Calculated properties

Crystal	Symmetry	Theory	Remark	ΔE_mix vs. P3m1 Ga3SbAs2 and P3m1 Al3SbAs2 [meV per atom]
Al3Ga3Sb2As4	P3m1	DFT-PBEsol	doubtful: the cell and its end members may not have kept one structure	2.980